According to DFT-PBEsol, Ga2SeTe2 in Cc has a polycrystalline transverse sound velocity of 1.823 km/s and a Debye temperature (elastic) of 195.6 K.
At the SG4 level, Sc4Co2Cu (10-11) in R-3m (11.2 Å thin film) shows a near-Fermi-level density of states (DOS, window half-width ≈ 0.2 eV) of 0.856 states/eV per atom.
According to DFT-HSE06, the (100) surface of RuPtNi2 in I-4m2 (7.3 Å film) has a vacuum work function of 5.2 eV.
According to DFT-HSE06, tellurium substituting for iodine (site 2 of 2) in Cs4AgI3 in Cmmm (site fraction 1/12) (remark: doubtful: it includes the strain energy of another functional's geometry) has an energy of substitution of 2.4 eV.
According to DFT-HSE06, a neutral vacant aluminum site in Ti5Al2C2N in R-3m (40-atom host supercell, chemical potentials taken from the elemental phases) (remark: doubtful: it includes the strain energy of another functional's geometry) has an E_form of 3.3 eV.
At the HSEsol level, Ca8PtIn2 in P-1 shows a near-Fermi-level density of states (DOS, window half-width ≈ 0.4 eV) of 0.579 states/eV per atom.
At the WC level, the (010) surface of LiMgCl2Br in P21/m (7.5 Å film) (remark: doubtful: it includes the strain energy of another functional's geometry) shows a surface energy σ of 0.4 J/m².
According to DFT-HSE06, K2CdSnS4 (100) in I-4 (18.1 Å thin film) has an E_vac − E_CBM of 3.5 eV.
According to PBEsol+DMFT, molybdenum substituting for strontium in tetragonal strontium titanium trioxide in I4/mcm (site fraction 1/8) has a long-time d-shell moment in the paramagnet (maximum over sites) of 2.756 μ_B and a maximum equal-time d-shell moment of 2.925 μ_B.
According to DFT-HSE06, GdTlSe2 (11-20) in R-3m (8.3 Å thin film) has an E_vac − E_CBM of 2.7 eV.
At the DFT-PBEsol level, zinc substituting for palladium in YPdAl5 in P4/mmm (site fraction 1/4) shows an energy of substitution of 2.6 eV.
At the PET-OMat-S (machine-learned potential) level, FeNi4 in C2/m (remark: without LO-TO splitting) shows a highest-frequency Γ mode without LO–TO splitting of 273 cm-1.
At the DFT-r2SCAN level, Sc3GaO in Cmcm shows a V/N of 17 Å^3/atom.
At the r2SCAN+rVV10 level, neutral antisite sulfur on the selenium sublattice (site 5 of 5) in Sn4Ge4SSe7 in Pm (cell size N_atoms = 32) shows a theoretical largest gap near E_F of 0.871 eV and a theoretical energy separation between the highest filled and lowest empty states of 0.871 eV.
At the HSE06+D3(BJ) level, PuI3 in Cmcm shows a net magnetic moment μ of 1.2 μB per atom.
At the DFT-r2SCAN level, Mg2Sc2Ag3 in R-3m shows an enthalpy of formation of -0.2 eV per atom.
At the DFT-r2SCAN level, ZrCo5 in F-43m shows a near-Fermi-level density of states (DOS, window half-width ≈ 0.4 eV) of 1.037 states/eV per atom, a DOS spin polarization near E_F of -62.39 % and a maximum spin magnetic moment on a single atom of 1.896 μ_B.
According to DFT-PBEsol, germanium substituting for gallium (site 1 of 2) in CaGa4O7 in C2/c (site fraction 1/8) has an energy of substitution of 2.0 eV.
According to DFT-PBEsol, the (11-20) surface of Ru2PtAg in R3m (6.8 Å film) has a near-Fermi-level density of states (DOS, window half-width ≈ 0.2 eV) of 1.183 states/eV per atom.
According to DFT-HSE06, Zr6Ga2Al (10-10) in P-62m (6.5 Å thin film) has a near-Fermi-level density of states (DOS, window half-width ≈ 0.2 eV) of 1.338 states/eV per atom.
At the B1WC level, copper substituting for zinc (site 5 of 5) in MgZn7SSe7 in Cm (dopant: Cu, 14.3%) shows a theoretical largest gap near E_F of 1.816 eV and a theoretical energy separation between the highest filled and lowest empty states of 0.000 eV.
According to HSE03, Ti4GaC2 in Cmcm has a near-Fermi-level density of states (DOS, window half-width ≈ 0.4 eV) of 0.401 states/eV per atom.
At the DFT-PBEsol level, a (100) film of IrCuZnGa (about 10 Å thick, with Li for the outermost Cu) (remark: doubtful) shows a near-Fermi-level density of states (DOS, window half-width ≈ 0.2 eV) of 0.372 states/eV per atom.
According to rVV10, indium substituting for germanium (site 2 of 2) in Ge2Bi2Te5 in R3m (site fraction 1/8) (remark: doubtful) has a net spin magnetisation per cell of 0.332 μ_B and a maximum spin magnetic moment on a single atom of 0.041 μ_B.